DFT results

[DFT (r2SCAN)] rock-salt neptunium monotelluride (remark: doubtful): modulus of rigidity (Hill average) = 38.43 GPa, E_Hill = 93.54 GPa, elastic modulus C11 = 185.0 GPa, elastic modulus C12 = -9.93 GPa, elastic modulus C44 = 18.19 GPa, Voigt-Reuss-Hill Poisson ratio ν_VRH = 0.217
[MACE-MPA-0 (machine-learned potential)] AsBa2BiZn (space group Cmc21): modulus of rigidity (Hill average) = 14.33 GPa, E_Hill = 36.13 GPa, Voigt-Reuss-Hill Poisson ratio ν_VRH = 0.261, vL (polycrystal) = 2.762 km/s, transverse sound velocity vt of the polycrystalline aggregate = 1.572 km/s, Debye temperature from elastic constants = 157.9 K
[PET-OMat-S (machine-learned potential)] BCHf6Si2 (space group C2/m): modulus of rigidity (Hill average) = 84.08 GPa, E_Hill = 213.5 GPa, Voigt-Reuss-Hill Poisson ratio ν_VRH = 0.270, vL (polycrystal) = 4.854 km/s, transverse sound velocity vt of the polycrystalline aggregate = 2.726 km/s, Debye temperature from elastic constants = 352.1 K
[DFT (PBEsol)] Cd2Pb4Se5Te (space group P-3m1): modulus of rigidity (Hill average) = 26.44 GPa, E_Hill = 68.68 GPa, elastic modulus C11 = 89.35 GPa, elastic modulus C12 = 37.70 GPa, elastic modulus C13 = 44.08 GPa
[PET-OMat-S (machine-learned potential)] MnScSi2Ti (space group C2/m): modulus of rigidity (Hill average) = 61.51 GPa, E_Hill = 157.8 GPa, Voigt-Reuss-Hill Poisson ratio ν_VRH = 0.283, vL (polycrystal) = 6.802 km/s, transverse sound velocity vt of the polycrystalline aggregate = 3.743 km/s, Debye temperature from elastic constants = 498.9 K
[PET-MAD-S 1.6 (machine-learned potential)] InGa6As5Bi2 (space group Imm2): modulus of rigidity (Hill average) = 31.19 GPa, E_Hill = 78.62 GPa, Voigt-Reuss-Hill Poisson ratio ν_VRH = 0.261, vL (polycrystal) = 3.993 km/s, transverse sound velocity vt of the polycrystalline aggregate = 2.273 km/s, Debye temperature from elastic constants = 253.7 K
[DFT (r2SCAN)] Ag2LiSbSe4 (space group P-42m): modulus of rigidity (Hill average) = 4.30 GPa, E_Hill = 11.32 GPa, elastic modulus C11 = 19.62 GPa, elastic modulus C12 = 9.00 GPa, elastic modulus C13 = 4.48 GPa
[r2SCAN+D3(BJ)] C10H4F2O2S (space group Pnma): modulus of rigidity (Hill average) = 5.08 GPa, E_Hill = 13.40 GPa, Voigt-Reuss-Hill Poisson ratio ν_VRH = 0.318
[BLYP] LiAuAl2Se4 (space group I-42m): modulus of rigidity (Hill average) = 19.18 GPa, E_Hill = 50.04 GPa, elastic modulus C11 = 59.91 GPa, elastic modulus C12 = 38.82 GPa, elastic modulus C13 = 31.97 GPa
[PET-OMat-S (machine-learned potential)] CdIn4Pd (space group P4/mmm): modulus of rigidity (Hill average) = 15.17 GPa, E_Hill = 38.22 GPa, elastic modulus C11 = 59.53 GPa, elastic modulus C12 = 23.04 GPa, elastic modulus C13 = 19.37 GPa, elastic modulus C33 = 24.37 GPa
[PET-OMAD-S (machine-learned potential)] BrN3Pb (space group P21/m): modulus of rigidity (Hill average) = 16.79 GPa, E_Hill = 44.30 GPa, Voigt-Reuss-Hill Poisson ratio ν_VRH = 0.320, vL (polycrystal) = 3.211 km/s, transverse sound velocity vt of the polycrystalline aggregate = 1.654 km/s, Debye temperature from elastic constants = 211.1 K
[DFT (r2SCAN)] LiNaS2Zn (space group P3m1): modulus of rigidity (Hill average) = 27.45 GPa, E_Hill = 68.32 GPa, Voigt-Reuss-Hill Poisson ratio ν_VRH = 0.244, vL (polycrystal) = 5.279 km/s, transverse sound velocity vt of the polycrystalline aggregate = 3.071 km/s, Debye temperature from elastic constants = 385.7 K
[DFT (r2SCAN)] Al3MnNiPtZr3 (space group P-6): modulus of rigidity (Hill average) = 67.88 GPa, E_Hill = 177.2 GPa, elastic modulus C11 = 236.2 GPa, elastic modulus C12 = 92.63 GPa, elastic modulus C13 = 129.4 GPa, elastic modulus C33 = 192.5 GPa
[Stillinger-Weber (force field)] Cd5Hg2S4Se3 (space group R3m): modulus of rigidity (Hill average) = 31.71 GPa, E_Hill = 80.63 GPa, elastic modulus C11 = 103.3 GPa, elastic modulus C12 = 37.93 GPa, elastic modulus C13 = 34.49 GPa, elastic modulus C33 = 108.3 GPa
[DFT (r2SCAN)] CaO6SeSi (space group P312): modulus of rigidity (Hill average) = 79.95 GPa, E_Hill = 201.8 GPa, elastic modulus C11 = 353.1 GPa, elastic modulus C12 = 123.6 GPa, elastic modulus C13 = 61.48 GPa
[MACE-MPA-0 (machine-learned potential)] AuNi3Sn2 (space group P63/mmc): modulus of rigidity (Hill average) = 48.28 GPa, E_Hill = 126.5 GPa, maximum zone-centre vibrational frequency of the computational cell = 237.3 1/cm, energy difference ΔE with respect to the P6/mmm arrangement having 67% dissimilar-atom pairs = -96.70 meV/atom, Voigt-Reuss-Hill Poisson ratio ν_VRH = 0.310, vL (polycrystal) = 4.198 km/s